First-principles data

Task: estimate the PBE+D3(BJ) result for HfSTe (space group R3m).
Answer: E_form -1.08 eV per atom

Q: What does revPBE give for monoclinic Y₂Sc₂GaN₅ (space group No. 8) (remark: doubtful: it includes the strain energy of another functional's geometry)?
A: The E_form is -1.44 eV per atom.

Q: What does vdW-DF-cx give for rhombohedral Pb₃VPO₈ (space group No. 160) (remark: doubtful: it includes the strain energy of another functional's geometry)?
A: The E_form is -2.01 eV per atom.

Task: estimate the DFT (LDA) result for tetragonal Ag₂YInS₄ (space group No. 82).
Answer: E_form -0.85 eV per atom

Q: What does r2SCAN+D3(BJ) give for monoclinic HfPtSe₄ (space group No. 10)?
A: The E_form is -0.92 eV per atom.

Task: estimate the MACE-MPA-0 (machine-learned potential) result for tetragonal Ti₂HfCN₂ (space group No. 139).
Answer: E_form -1.49 eV per atom

Q: What does PBE+D3(BJ) give for tetragonal Li₂PbNP (space group No. 123)?
A: The E_form is -0.06 eV per atom.

Q: What does rev-vdW-DF2 give for tetragonal ZnFeO₂ (space group No. 123)?
A: The E_form is -1.02 eV per atom.

Task: estimate the DFT (LDA) result for rhombohedral WHfCSi (space group No. 160) (remark: doubtful: it includes the strain energy of another functional's geometry).
Answer: E_form -0.39 eV per atom

Task: estimate the DFT-PBEsol result for rhombohedral BaHfSe₂ (space group No. 160).
Answer: E_form -0.94 eV per atom

Q: What does DFT-r2SCAN give for rhombohedral ordered Mg₀.₄Zn₀.₆O (space group No. 160) (remark: doubtful: it includes the strain energy of another functional's geometry)?
A: The E_form is -2.15 eV per atom.

Task: estimate the PET-OMAD-S (machine-learned potential) result for trigonal Ti₃CN₂ (space group No. 164).
Answer: E_form -1.66 eV per atom

Q: What does AM05 give for rhombohedral ZnPbSSe (space group No. 160)?
A: The E_form is -0.48 eV per atom.

Task: estimate the DFT-PBE result for CdO (space group Fm-3m).
Answer: E_form -1.02 eV per atom
Experimentally, it has a formation enthalpy of -258.2 kJ/mol (monteponite).

Task: estimate the DFT-PBEsol result for tetragonal Al₃SbAs₂ (space group No. 119).
Answer: E_form -0.31 eV per atom

Q: What does rev-vdW-DF2 give for PbHgTe2 (space group P3m1)?
A: The E_form is -0.06 eV per atom.

Q: What does DFT-PBEsol give for trigonal Cr₂MoO₉ (space group No. 164)?
A: The E_form is -1.54 eV per atom.

Task: estimate the PET-OMat-S (machine-learned potential) result for monoclinic Hf₃Ge₂SiN₈ (space group No. 6).
Answer: E_form -0.93 eV per atom

Q: What does DFT-r2SCAN give for tetragonal In₅GaAs₆ (space group No. 115)?
A: The E_form is -0.39 eV per atom.

Task: estimate the DFT-PBE result for filled skutterudite CaOs₄Sb₁₂.
Answer: E_form -0.10 eV per atom

Q: What does r2SCAN+rVV10 give for orthorhombic TaSi₄CGe₄ (space group No. 44) (remark: doubtful: it includes the strain energy of another functional's geometry)?
A: The E_form is 0.24 eV per atom.

Q: What does DFT-r2SCAN give for hexagonal ZnSe?
A: The E_form is -0.84 eV per atom.
As measured, ZnSe (F-43m) has a formation enthalpy of -38 kcal/mol (298 K).

Q: What does DFT-PBE give for D03 Ni₃Sn?
A: The E_form is -0.11 eV per atom.
Experimentally, Ni3Sn (P63/mmc) has a formation enthalpy of -97.3 kJ/mol (298 K).

Task: estimate the PET-OMat-S (machine-learned potential) result for CoNiSi2 (space group Pmn21).
Answer: E_form -0.51 eV per atom